DFT results

Task: estimate the HSE06 result for a F–F defect pair (Fᵢ–Fᵢ) in GaN (charge -1, spin 1/2, about Cs symmetry, nucleus: Ga with 4 N at 1.96 to 1.97 Å, 2.46 Å from the atom with the most spin).
Answer: ⁶⁹Ga quadrupole coupling constant 5.73 MHz, EFG asymmetry parameter η 0.50, Voronoi spin population of the atom 0.002 electrons, atomic s spin population ρ_s (PAW sphere) -0.005 electrons, p-projected spin magnetization within the atom's PAW sphere -0.007 electrons and d contribution to the site's PAW-sphere spin magnetisation 0.009 electrons

Task: estimate the HSE06 result for a vacancy–N defect pair (Vac_{Ga}–N_{O}) in monoclinic Ga₂O₃ (charge -1, spin 1/2, on the Ga site with 4 O at a mean 1.84 Å and the O site with 3 Ga at a mean 1.87 Å, about C1 symmetry, nucleus: Ga with 3 O at 1.83 to 1.88 Å and 1 N at 1.93 Å, 1.93 Å from the atom with the most spin) (remark: this charge is never the stable one).
Answer: ⁶⁹Ga quadrupole coupling constant 37.1 MHz, EFG asymmetry parameter η 0.52, Voronoi spin population of the atom 0.005 electrons, atomic s spin population ρ_s (PAW sphere) -0.006 electrons, p-projected spin magnetization within the atom's PAW sphere -0.003 electrons and d contribution to the site's PAW-sphere spin magnetisation 0.009 electrons